Q: What does DFT-r2SCAN give for a neutral Ta vacancy in ScTaRuIr in F-43m (32-atom cell)?
A: The average outward relaxation of the first-neighbor shell around the defect is 0.123 Å and the maximum host-atom displacement is 0.150 Å.

Task: estimate the rVV10 result for Hf6In2N in P-3m1.
Answer: density of states N(E) averaged over approximately E_F ± 0.4 eV 0.875 states/eV per atom

Task: estimate the HSE12s+SOC result for a (100) film of ZrMo4 (about 7 Å thick ({210} on the underlying cubic axes), with Nb for the outermost Mo) (remark: doubtful).
Answer: density of states N(E) averaged over approximately E_F ± 0.2 eV 0.781 states/eV per atom

Task: estimate the DFT-r2SCAN result for the (110) surface of LaCu2F6 in C2/m (7.4 Å film).
Answer: calculated bandgap energy 0.2 eV

Q: What does DFT-r2SCAN give for Rb2ScAlF4Cl4 in I4/mmm?
A: The formation enthalpy is -3.0 eV per atom.

Q: What does DFT-r2SCAN give for BaInSnH in P3m1?
A: The V/N is 27 Å³/atom.

Task: estimate the HISS result for the point defect S_N in hexagonal nickel nitride (with 25% sulfur).
Answer: density of states N(E) averaged over approximately E_F ± 0.4 eV 0.286 states/eV per atom

Q: What does HSE03 give for C40 chromium disilicide?
A: The calculated width of the largest electronic gap close to E_F is 1.166 eV and the calculated E_gap (HOMO-LUMO) is 1.166 eV.
As measured, it has a band gap of 0.35 eV (C40 hexagonal, indirect).

Task: estimate the DFT-PBEsol result for the Cu5Sc4Zr (101) surface in P4/mmm (film thickness 12.6 Å).
Answer: density of states N(E) averaged over approximately E_F ± 0.2 eV 1.013 states/eV per atom

Q: What does DFT (LDA) give for a free-standing 2D crystal of PtSe8SnV2 in C2/m (1L nanosheet)?
A: The work function Φ is 5.6 eV.

Q: What does r²SCAN+SOC give for the point defect Si_P in GaIn3PSb3 in R3m (site fraction 1/4) (remark: doubtful: it includes the strain energy of another functional's geometry)?
A: The substitution energy E_sub is 1.1 eV.

Task: estimate the DFT-r2SCAN result for the neutral point defect V_Cu (next to 1 Au, 1 In and 6 Sn) in Au2Cu3InSn6 in R-3 (24-atom supercell, referenced to the pure elements).
Answer: E_f 0.1 eV

Task: estimate the r²SCAN+D3(BJ)+SOC result for the point defect B_S (6-fold site) in Nb3S4 in P6_3/m (site fraction 1/16).
Answer: density of states N(E) averaged over approximately E_F ± 0.4 eV 0.397 states/eV per atom

Task: estimate the DFT-HSE06 result for ordered Hf0.25Ti0.75O2 in Immm.
Answer: calculated width of the largest electronic gap close to E_F 3.522 eV and calculated E_gap (HOMO-LUMO) 3.522 eV

Q: What does DFT-PBEsol give for Bi2O6Sr in P-31m?
A: The effective mass of electrons is 0.37 m₀.

Q: What does DFT-PBEsol give for a (11-20) surface slab of BaCuGeSr (roughly 9 angstroms thick, using the ordered phase's crystallographic axes, outermost barium atoms replaced by lanthanum)?
A: The magnetic moment is 0.1 μB per atom.

Task: estimate the r²SCAN+SOC result for barium hexafluororhodate(IV) in R-3m.
Answer: maximum site-projected spin moment 0.659 Bohr magnetons and magnitude of the largest atomic orbital magnetic moment 0.124 Bohr magnetons

Q: What does r²SCAN+D3(BJ)-ATM give for the AsHgSbSn3 (010) surface in P2_1/m (film thickness 8.2 Å)?
A: The calculated bandgap energy is 0.0 eV.

Task: estimate the CAM-B3LYP result for the neutral point defect Cu_i in NaO6RuSr3 in R-3c (44-atom host supercell) (remark: not the ground state; doubtful).
Answer: calculated width of the largest electronic gap close to E_F 3.494 eV

Task: estimate the DFT-PBEsol result for the (10-10) surface of Mg3ZnAl3Ge2 in P-62m (17.5 Å film).
Answer: work function Φ 3.8 eV

Task: estimate the SevenNet-l3i5 (machine-learned potential) result for the point defect Pb_Sc in rocksalt scandium nitride (site fraction 1/16).
Answer: substitution energy E_sub 6.7 eV

Task: estimate the HISS result for Fe2Ni3Pt5 in P4/mmm.
Answer: magnetic moment 1.2 μB per atom

Q: What does DFT-PBEsol give for the EuGePt (001) surface in P2_13 (film thickness 12.9 Å)?
A: The surface energy σ is 1.2 J m⁻².

Task: estimate the HSE06+D3 result for a free-standing 2D crystal of Hf3S4Se2 in P31m (2 ML) (remark: doubtful).
Answer: ionization potential (IP) 6.5 eV